Ga$_{3}$AlS$_{6}$ (Cm), (010) slab, d$_{slab}$ = 7.3 Å by HSE (remark: doubtful: the cells may differ in a second way, such as a distortion that only some of them made, so their differences needn't come from the stated change) → ionization energy 6.2 eV
PtS2 (P-3m1), sheet, 5 layers by CHGNet 0.3.0+D3(BJ) (machine-learned potential) → cleavage energy 0.7 J/m²
NbRu$_{2}$Al (Fm$\bar{3}$m), neutral Nb monovacancy, 32-atom host supercell by GGA-PBE → density of states within about 0.4 eV of the Fermi level 0.454 states/eV per atom
Ga2AlAs2Sb (Pmn21), (100) surface, 8.2 Å film by GGA-PBE → calculated band gap 0.9 eV
GeSi5N8 (I-4), neutral H interstitial, 28-atom cell, from the pure elements by SevenNet-0+D3(BJ) (machine-learned potential) → formation energy 0.7 eV
Fe$_{3}$Co$_{2}$Ni (P4/mmm), (110) slab, d$_{slab}$ = 6.1 Å by GGA-PBE → work function 4.8 eV
NiIn$_{2}$ (I4/mcm), (101) slab, d$_{slab}$ = 8.4 Å by GGA-PBE (remark: doubtful) → density of states within about 0.2 eV of the Fermi level 0.626 states/eV per atom
CaScPt$_{4}$ (F$\bar{4}$3m), neutral Pt antisite on the Sc site, 24-atom host supercell by r2SCAN+rVV10 → density of states within about 0.4 eV of the Fermi level 0.625 states/eV per atom